amorphous Al2O3 on amorphous InGaZn4O7, model's only O atom bonded to three In in the amorphous InGaZn4O7 in a stack
functional: PBEsol on HSE06 geometries
remark: atoms' shifts narrowly missed their lab check; one small model of the interface
initial-state O 1s binding-energy shift (relative to the mean line inside the amorphous InGaZn4O7): -0.42 eV

the reaction Pt(CH3)2(CO)2* → Pt(CH2)(CH3)(CO)2* + H* on Si-terminated PtSi(011) (axes b < a < c)
functional: harmonic transition-state theory on rev-vdW-DF2
remark: this method missed its lab check on barriers; the barrier may be too low, as DFT didn't follow the whole path; it probably has a faster way to split
log10 of the forward rate constant in s⁻¹ (200 °C): 6.0
log10 of the forward rate constant in s⁻¹ (300 °C): 7.0
log10 of the forward rate constant in s⁻¹ (400 °C): 7.8
log10 of the backward rate constant in s⁻¹ (300 °C, per site at unit coverages): -0.7
log10 of the reaction probability per collision from the gas (300 °C): -0.1

a free-standing (010) film of 6 cation layers cut from monoclinic (P21/c) HfO2, with 1 × (O replaced by 2 Cl) on each face per 26 Å² cell
functional: r²SCAN+rVV10
remark: not checked against measurements
spacing between cation layers 1 and 2 (counted from the surface, mean of both faces): 2.691 Å
spacing between cation layers 2 and 3 (counted from the surface, mean of both faces): 2.588 Å
spacing between cation layers 3 and 4 (counted from the surface, mean of both faces): 2.599 Å

tetragonal PdBi₂, r2SCAN structure
functional: PBEsol
remark: without dispersion, so weakly bound layers or chains may lie too far apart; the lattice has imaginary phonons at 295 K in one or more functionals
ballistic conductance per area (across the (001) plane): 0.551 ×10¹⁵ S/m²
ballistic conductance per area (across the (100) plane): 0.595 ×10¹⁵ S/m²
ballistic conductance per area (across the (110) plane): 0.640 ×10¹⁵ S/m²
ballistic conductance per area (across the (101) plane): 0.603 ×10¹⁵ S/m²
ballistic conductance per area (across the (111) plane): 0.640 ×10¹⁵ S/m²

gas-phase abstraction Al(CH3CH(CH3)O)(CH3)2 + OH → Al(CH3CH(CH2)O)(CH3)2 + H2O
functional: r²SCAN-D4//ωB97X-D3(BJ)
reaction enthalpy at 298 K: -69.8 kJ/mol

TiI₄ adsorbate on the (101) surface of α-cristobalite SiO₂ with a single silanol coverage of 4.9 per nm², coverage 0.61 per nm², intact
functional: r²SCAN+rVV10
net Bader charge on the adsorbate: 0.05 e
vacuum level shift on adsorption: 0.27 eV

reaction cymene* → cyclo[C(C(CH3)2)CHCHC(CH3)CHCH]* + H* on Ru(10-11), cymene: p-cymene
functional: optB88-vdW//rev-vdW-DF2
remark: the same calculation in rev-vdW-DF2 missed its lab check
activation barrier from the adsorbed reactant: 0.23 eV
energy of the transition state relative to the gas-phase reactant: -2.59 eV

TiO₂ in the rutile structure with Si occupying 1 of the Ti sites in 8 formula units, (110) film at +2% biaxial strain, space group P1, the ideal rutile cell's axes a ≤ b
functional: PBEsol
remark: not checked against measurements; functionals disagree on how polar it is; for one orientation of the dopants; undoped rutile TiO2 comes out much too soft; includes local shifts around the defects
mean polar displacement of Ti along a: 0.020 Å
mean polar displacement of Ti along b: 0.024 Å
mean polar displacement of Ti along c: 0.019 Å

Σ5 (430)/(100)[001] asymmetric tilt grain boundary in diamond-cubic Si
functional: HSE06
remark: not checked against measurements
work of separation: 2.83 J/m²

InGaZnO₄ with an amorphous structure, Ga atom (bonded to 5 O; to 4 O without the defect; 3.21 Å from the defect) at an O vacancy holding one H (charge -1; as H on metal; the missing O was bonded to 1 In, 1 Ga and 1 Zn; nearest metals In at 1.5 Å, Ga at 1.6 Å, Ga at 2.6 Å, Ga at 3.5 Å and Ga at 3.6 Å)
functional: HSE06 on r²SCAN geometries
remark: such values missed their lab check; a learned potential made the glass; the structure isn't a minimum in HSE06; metals trap two of the electrons, and in HSE06 such forms are almost never as stable as charge +1
quadrupole coupling C_Q of ⁷¹Ga: 13.1 MHz

gaseous MoBr2(CO)3⁻, doublet, anion of: dibromotricarbonylmolybdenum
functional: ωB97X-D3(BJ)
Hirshfeld charge on the Mo atom: 0.29 e
least positive Hirshfeld charge on one Br atom: -0.40 e
most positive Hirshfeld charge on one Br atom: -0.37 e
least positive Hirshfeld charge on one carbonyl ligand: -0.19 e
most positive Hirshfeld charge on one carbonyl ligand: -0.16 e
Hirshfeld spin population on the Mo atom: 0.55

wurtzite AlN(0001) capacitor with short-circuited Mo(110) electrodes, 12 cation planes thick, bcc Mo strained to fit the film, abrupt single-domain model
functional: PBEsol with a finer k-mesh on r²SCAN+rVV10 geometries
remark: the same calculation in r2SCAN+rVV10 missed its lab check; includes any change in the interface's bonding
change in the electron barrier on polarization switching (pointing away from the electrode minus toward it): -0.55 eV

3C polytype of SiC (F-43m) with arsenic substituting for 6.25% of the silicon at a dopant density of 3.0×10²¹ cm⁻³, periodic array of neutral dopants, at the undoped r2SCAN lattice, no spin-orbit coupling
functional: r2SCAN
remark: the same calculation in HSE06 missed its lab check
calculated change in the band gap on doping (between the host-like band edges): 0.002 eV

W (tungsten) (Im3̄m, cubic), in shear on (112) along [11-1], other stresses relaxed
functional: r2SCAN
remark: not checked against measurements; approximate; only a few wavevectors were tested
true stress at the first instability (an elastic one): 26.5 GPa
engineering shear strain at the first instability: 29.7 %

monoclinic zirconium oxide, Sb_Zr defect, charge +1
functional: PBEsol
distance from Sb to O (the nearest O): 1.99 Å
stretching force constant between Sb and O (the nearest O): 9.6 eV/Å²
distance from Sb to O (the 2nd nearest O): 2.00 Å
stretching force constant between Sb and O (the 2nd nearest O): 9.0 eV/Å²
distance from Sb to O (the 3rd to 4th nearest O): 2.06 Å
stretching force constant between Sb and O (the 3rd to 4th nearest O): 6.2 eV/Å²

bare Mo(110), Ru atom (in C8H10O2Ru; bonded to 6 C, and to 2 Mo of the surface) of reacted tricarbonyl(2,3-dimethylbutadiene)ruthenium (split into C8H10O2Ru (on Mo) and CO (on Mo)), coverage 0.89 per nm²
functional: RPBE ΔSCF on r²SCAN+rVV10 geometries
remark: not checked against measurements; other products may be lower; less sure for a transition metal in a compound
core-level Ru 3d5/2 binding-energy shift (relative to Ru bonded to 7 C in gaseous Ru(dmbd)(CO)3, after adding the adsorbate-free surface's work function): -2.39 eV